Computed values

DFT-r2SCAN predicts that Ga6As4O15 (P63mc, hexagonal) has a density ρ of 4.91 g/cm3 and a cohesive energy Ec of 4.54 eV atom⁻¹.

DFT-r2SCAN predicts that AgMg4V3O12 (I-42d, tetragonal) has a density ρ of 4.00 g/cm3, a ΔE vs. competing phases of 8 meV/atom and a cohesive energy Ec of 5.50 eV atom⁻¹.

r2SCAN+rVV10 gives Hf8Tl3Pb3B4Bi2 (Pmm2, orthorhombic) (spin-paired calculation) a density ρ of 12.24 g/cm3, a cohesive energy Ec of 5.46 eV atom⁻¹ and a total density of states (TDOS) at EF of 0.321 per eV per atom.

r2SCANh gives BiTa8V7O40 (Cm) a density ρ of 4.80 g/cm3.

optB86b-vdW predicts that Ga6SbIO14F2 (Imm2) has a density ρ of 5.99 g/cm3 and a ΔE vs. competing phases of 17 meV/atom.

r2SCAN+U gives Mg3Ni(O2)4 (R-3, rhombohedral) a density ρ of 3.85 g/cm3 and a ΔE vs. competing phases of 73 meV/atom.

DFT-r2SCAN gives Na2BeSiSe4 (C2/c, monoclinic) a density ρ of 3.57 g/cm3, a ΔE vs. competing phases of 38 meV/atom and a cohesive energy Ec of 3.55 eV atom⁻¹.

DFT-r2SCAN gives In7Ga8Al16IrO48 (P1, triclinic) a density ρ of 5.09 g/cm3, a ΔE vs. competing phases of 87 meV/atom and a cohesive energy Ec of 5.53 eV atom⁻¹.

DFT-r2SCAN gives ScAu2 (I4/mmm, tetragonal) a density ρ of 13.27 g/cm3, a ΔE vs. competing phases of -94 meV/atom, a cohesive energy Ec of 4.50 eV atom⁻¹ and a total density of states (TDOS) at EF of 0.34 per eV per atom.

DFT-r2SCAN predicts that Ti2V2SnC3 (P63/mmc, hexagonal) has a density ρ of 6.20 g/cm3, a cohesive energy Ec of 6.30 eV atom⁻¹ and a total density of states (TDOS) at EF of 0.534 per eV per atom.

DFT-r2SCAN gives HfTaN3 (R-3) a density ρ of 11.07 g/cm3 and a cohesive energy Ec of 7.25 eV atom⁻¹.

DFT-r2SCAN gives Cu5Au3Te (Cmcm) a density ρ of 11.74 g/cm3, a ΔE vs. competing phases of 21 meV/atom, a cohesive energy Ec of 3.60 eV atom⁻¹ and a total density of states (TDOS) at EF of 0.31 per eV per atom.

DFT-r2SCAN gives Nb5Ge2P (I4/mcm, tetragonal) a density ρ of 8.22 g/cm3, a ΔE vs. competing phases of 62 meV/atom, a cohesive energy Ec of 6.05 eV atom⁻¹ and a total density of states (TDOS) at EF of 0.54 per eV per atom.

DFT-r2SCAN predicts that Mg3AsI3 (P-3m1, trigonal) has a density ρ of 4.04 g/cm3, a ΔE vs. competing phases of 15 meV/atom and a cohesive energy Ec of 2.73 eV atom⁻¹.

r2SCAN+rVV10 predicts that 3C-SiC (F-43m, cubic) has a density ρ of 3.23 g/cm3, a ΔE vs. competing phases of -324 meV/atom and a cohesive energy Ec of 6.59 eV atom⁻¹. Experiment gives SiC (F-43m) a density of 3.2 g/cm³ (3C, 300 K) and a cohesive energy of 6.34 eV per atom (β (cubic)).

r2SCAN+rVV10 gives GaS (R-3m, rhombohedral) a density ρ of 3.91 g/cm3, a ΔE vs. competing phases of 6 meV/atom and a cohesive energy Ec of 3.82 eV atom⁻¹. Experimentally, GaS (hexagonal, P63/mmc) has a density of 3.75 g/cm³.